Formula, Space group, Case, Method, Remark, Result
HfN, Fm-3m, slip by 1/2[1-10] on (111), PBEsol on r2SCAN geometries, not checked against measurements, unstable stacking fault energy γ_usf with in-plane relaxation also allowed 1562 mJ/m²
TaP (tantalum phosphide), "I41md, #109", "glide by [1-10] on the (112) slip plane, d = 1.81 Å between the atomic planes on either side of the cut", LDA on r2SCAN geometries, not checked against measurements, "unstable stacking-fault energy, relaxed only along the normal 3159 mJ/m²"
BeO, P63mc, "slip by 1/3[1-100] on (0001), in the glide set, under 3% compressive strain along the plane's normal, counting the work against that constant stress", LDA on r2SCAN geometries, not checked against measurements, "unstable stacking-fault energy, relaxed only along the normal 2065 mJ/m²; GSFE at full slip (normal relaxation only) 86.3 mJ/m²"
IrSi, Pnma, "slip by [010] on (101), between atomic planes 1.69 Å apart, axes b < a < c", RPBE on r2SCAN geometries, not checked against measurements, "unstable stacking-fault energy, relaxed only along the normal 1305 mJ/m²"
NiSi2 (nickel disilicide), "Fm-3m, #225", "1/2[1-10](111) slip, interplanar spacing at the slip plane 1.56 Å, 3% tensile strain normal to the slip plane, work against the constant normal stress included", DFT-r2SCAN, not checked against measurements, "unstable stacking-fault energy, relaxed only along the normal 648 mJ/m²; u_max/u_slip on the γ-line, with relaxation only perpendicular to the slip plane 0.29; τ_max (relaxed only along the normal) 10.42 GPa"
In, I4/mmm, slip by 1/2[11-1] on (011), DFT-r2SCAN, not checked against measurements, "unstable stacking fault energy γ_usf with in-plane relaxation also allowed 47.2 mJ/m²; u_max/u_slip on the γ-line, relaxed both normal to the plane and sideways 0.37"
InAs (indium arsenide), "P63mc, #186", "1/3[-1-123](11-22) slip, d = 1.38 Å between the atomic planes on either side of the cut", DFT-r2SCAN, not checked against measurements, "unstable stacking-fault energy, relaxed only along the normal 1407 mJ/m²; u_max/u_slip on the γ-line, with relaxation only perpendicular to the slip plane 0.75; τ_max (relaxed only along the normal) 11.95 GPa"
ZnTe, F-43m, "slip by 1/2[1-10] on (111), in the shuffle set, under 3% compressive strain along the plane's normal, counting the work against that constant stress", PBEsol on r2SCAN geometries, not checked against measurements, unstable stacking fault energy γ_usf with in-plane relaxation also allowed 589 mJ/m²
CuZn, Pm-3m, slip by [001] on (110), PBEsol on r2SCAN geometries, not checked against measurements, "unstable stacking-fault energy, relaxed only along the normal 1008 mJ/m²"
WC, P-6m2, slip by 1/3[2-1-10] on (01-10), LDA on r2SCAN geometries, not checked against measurements, "unstable stacking-fault energy, relaxed only along the normal 5006 mJ/m²"
NiGe (nickel germanide), "Pnma, #62", "glide by [010] on the (001) slip plane, interplanar spacing at the slip plane 1.00 Å, lattice parameters b < a < c", DFT-r2SCAN, not checked against measurements, "unstable stacking fault energy γ_usf with in-plane relaxation also allowed 1258 mJ/m²; u_max/u_slip on the γ-line, relaxed both normal to the plane and sideways 0.5"
GaAs, F-43m, "slip by 1/2[110] on (001), between atomic planes 1.42 Å apart", DFT-r2SCAN, not checked against measurements, "unstable stacking-fault energy, relaxed only along the normal 2273 mJ/m²; u_max/u_slip on the γ-line, with relaxation only perpendicular to the slip plane 0.5; τ_max (relaxed only along the normal) 20.31 GPa"